Simulation summary

Zr2SeS2 in C2/m
functional: PBEsol
modulus of elasticity in shear: 48 GPa
Young's modulus of elasticity: 120 GPa

Pd4As in P-421c
functional: r2SCAN
modulus of elasticity in shear: 34 GPa
Young's modulus of elasticity: 96 GPa

Zr5Si4 in P41212
functional: r2SCAN
modulus of elasticity in shear: 89 GPa
Young's modulus of elasticity: 220 GPa

Al8Fe4Sc in I4/mmm
functional: r2SCAN
modulus of elasticity in shear: 90 GPa
Young's modulus of elasticity: 218 GPa

GaZr6C4 in Cmcm
functional: r2SCAN
modulus of elasticity in shear: 122 GPa
Young's modulus of elasticity: 297 GPa

K2S (potassium sulfide) in Fm-3m
functional: r2SCAN
modulus of elasticity in shear: 9.8 GPa
Young's modulus of elasticity: 25.3 GPa

Zr2Hf2O in Cmce
functional: r2SCAN
modulus of elasticity in shear: 75 GPa
Young's modulus of elasticity: 190 GPa

NbP (niobium phosphide) in I41md
functional: r2SCAN
modulus of elasticity in shear: 117 GPa
Young's modulus of elasticity: 292 GPa

Ti3MgN in Pm-3m
functional: r2SCAN
modulus of elasticity in shear: 86 GPa
Young's modulus of elasticity: 216 GPa

B1 terbium monotelluride
functional: r2SCAN
modulus of elasticity in shear: 26 GPa
Young's modulus of elasticity: 70 GPa

Sc5GeTe4 in I4/m
functional: r2SCAN
modulus of elasticity in shear: 38 GPa
Young's modulus of elasticity: 95 GPa

Zr2GeAs3 in P-4m2
functional: r2SCAN
modulus of elasticity in shear: 51 GPa
Young's modulus of elasticity: 132 GPa

CdHg4As2I4 in P21
functional: r²SCAN+rVV10
modulus of elasticity in shear: 6 GPa
Young's modulus of elasticity: 18 GPa

Sn7Sc3 in Cmmm
functional: r2SCAN
modulus of elasticity in shear: 26 GPa
Young's modulus of elasticity: 70 GPa

Ca3Ti2O7 in I4/mmm
functional: r2SCAN
modulus of elasticity in shear: 97 GPa
Young's modulus of elasticity: 244 GPa

YCu2O4 in C2/c
functional: r²SCAN+U
modulus of elasticity in shear: 72 GPa
Young's modulus of elasticity: 191 GPa

MgCd2Te3 in Cc
functional: r²SCAN+rVV10
modulus of elasticity in shear: 13 GPa
Young's modulus of elasticity: 36 GPa

Al4Fe3Mn in P4/mmm
functional: PBEsol
modulus of elasticity in shear: 106 GPa
Young's modulus of elasticity: 265 GPa

Be4Te3Se in P-43m
functional: r²SCAN+rVV10
modulus of elasticity in shear: 46 GPa
Young's modulus of elasticity: 111 GPa

xanthiosite (Ni3(AsO4)2) in P21/c
functional: r²SCAN+U
modulus of elasticity in shear: 69 GPa
Young's modulus of elasticity: 178 GPa

Al8Mn4Sm in I4/mmm
functional: r2SCAN
modulus of elasticity in shear: 80 GPa
Young's modulus of elasticity: 187 GPa

SrHgAl in Pnma
functional: r2SCAN
modulus of elasticity in shear: 29 GPa
Young's modulus of elasticity: 72 GPa

FeSi-type RuGe
functional: PBEsol
modulus of elasticity in shear: 90 GPa
Young's modulus of elasticity: 234 GPa

CrNi6In in P4/mmm
functional: r2SCAN
modulus of elasticity in shear: 81 GPa
Young's modulus of elasticity: 211 GPa